[PET-OMat-S (machine-learned potential)] Mn3SiGe (R-3m, no. 166): B0 = 135 GPa
[HSE] CsK2InBr4 (I4/mmm, no. 139): B0 = 14 GPa
[GGA-PBEsol] AgInGeO4 (I-4, no. 82): B0 = 62 GPa
[GGA-PBEsol] Pd2Au12AlIn (Cmmm, no. 65): B0 = 168 GPa